Simulation summary

Q: What does TASK give for ordered Zr0.75Ti0.25Te2 (R-3m, rhombohedral)?
A: The theoretical bandgap is 0.00 eV.

Task: estimate the HISS result for PtIr2Sc4 (R-3m, rhombohedral).
Answer: theoretical bandgap 0.00 eV

Q: What does HSE06 hybrid DFT give for Pb3HgS2Te2 (P3m1)?
A: The theoretical bandgap is 0.69 eV.

In the lab, Nb2O5 (orthorhombic, Pbam) shows a band gap of 3.5 eV.
Task: estimate the HSE06 hybrid DFT result for niobium(V) oxide (Nb2O5) (C2/m, monoclinic) (remark: doubtful: a label or description may not fit the structure that was computed).
Answer: theoretical bandgap 3.99 eV

Q: What does evGW@r2SCAN give for ordered CsK0.5Rb0.5AuP (Pm, monoclinic) (pressurized to 2 GPa)?
A: The theoretical bandgap is 1.76 eV.

As measured, P (black phosphorus, Cmce) at ambient pressure has a band gap of 0.3 eV (bulk).
Task: estimate the TASK result for P (R-3m) (at 6 GPa).
Answer: theoretical bandgap 0.56 eV

Q: What does WC give for Zn2VNb3C2 (P3m1, trigonal)?
A: The theoretical bandgap is 0.00 eV.

Q: What does HSE06 hybrid DFT give for Cu3AgCl4 (I-42m) (+0.8% biaxial strain in the (001) plane)?
A: The theoretical bandgap is 2.17 eV.

Q: What does rVV10 give for AlHgIrTi (F-43m, cubic)?
A: The theoretical bandgap is 0.00 eV.

Q: What does B3PW91 give for ordered CsK0.25Rb0.75Te (P-43m, cubic)?
A: The theoretical bandgap is 3.05 eV.

Task: estimate the sX-LDA result for AlLi2F5 (P4/mmm, tetragonal) (remark: doubtful: the cell isn't fully relaxed).
Answer: theoretical bandgap 8.48 eV

Q: What does r2SCAN+SOC give for TaLi7O6 (R3, rhombohedral) (biaxially strained by -2.25% in the (11-20) plane)?
A: The theoretical bandgap is 4.96 eV.

Task: estimate the HSE06 hybrid DFT result for WHf2S3Se3 (P3m1, trigonal).
Answer: theoretical bandgap 0.00 eV

Q: What does WC give for Co6Ti4ScLu (I4/mmm, tetragonal)?
A: The theoretical bandgap is 0.00 eV.

Task: estimate the r2SCAN+SOC result for BeAg2GeTe4 (I-42m).
Answer: theoretical bandgap 0.00 eV

Q: What does r2SCAN-L give for 3R-cuprous aluminate?
A: The theoretical bandgap is 2.10 eV.

Q: What does HSE06 hybrid DFT give for Co2RuGeSi2 (P4mm, tetragonal)?
A: The theoretical bandgap is 0.00 eV.

Q: What does DFT (PBEsol) give for ScHfP2 (P4/mmm)?
A: The theoretical bandgap is 0.00 eV.

Task: estimate the r2SCAN meta-GGA result for Sn2Si3C4Ge (R3m) (at 6 GPa).
Answer: theoretical bandgap 0.00 eV

Task: estimate the HSE06 hybrid DFT result for Sc2Mg3O6 (R3m, rhombohedral).
Answer: theoretical bandgap 4.18 eV

Task: estimate the HSE12 result for InSc2Ag (P4/mmm, tetragonal).
Answer: theoretical bandgap 0.00 eV

Measurements on AlP (F-43m) find a band gap of 2.45 eV (300 K).
Q: What does r2SCAN0 give for wurtzite aluminum phosphide (P6_3mc, hexagonal)?
A: The theoretical bandgap is 3.58 eV.

Task: estimate the HSE06 hybrid DFT result for NiCu3La6 (Amm2, orthorhombic).
Answer: theoretical bandgap 0.00 eV

Q: What does HSE06 hybrid DFT give for NbLaCa2O6 (R3, rhombohedral) (pressurized to 8 GPa)?
A: The theoretical bandgap is 5.34 eV.

Task: estimate the HSE06 hybrid DFT result for NiFe3B2 (Fmm2, orthorhombic).
Answer: theoretical bandgap 0.00 eV

Q: What does HSE06 hybrid DFT give for PbCaLi2Br6 (R3, rhombohedral)?
A: The theoretical bandgap is 4.58 eV.

Task: estimate the HSE06 hybrid DFT result for Ra2SrCaBr8 (C2/m) (+1% uniaxial strain along [010]).
Answer: theoretical bandgap 5.08 eV

Q: What does HISS give for InSc2O (R-3m, rhombohedral)?
A: The theoretical bandgap is 0.00 eV.

Task: estimate the HSE06 hybrid DFT result for SnSi2 (I-4m2, tetragonal) (pressurized to 2 GPa).
Answer: theoretical bandgap 0.78 eV

Task: estimate the r2SCAN meta-GGA result for ordered Ta0.5Nb0.5Co2Al3 (I4/mmm, tetragonal) (biaxially strained by -0.5% in the (100) plane).
Answer: theoretical bandgap 0.00 eV

Q: What does r2SCAN meta-GGA give for ordered In0.25Ga0.5Al0.25Sb (P3m1, trigonal)?
A: The theoretical bandgap is 0.27 eV.

Task: estimate the HSE06 hybrid DFT result for AlB2P2Sb (P3m1, trigonal) (keeping the GaB2P2Sb lattice).
Answer: theoretical bandgap 1.01 eV